{"compound": "Sn3SeS5", "space_group": "P3m1", "system": "(0001) biaxial strain, ε = +1.5%", "method": "PET-MAD-S 1.6+D3(BJ) (machine-learned potential)", "remark": "without LO-TO splitting", "highest phonon wavenumber at q = 0 (without LO–TO splitting) [1/cm]": 355}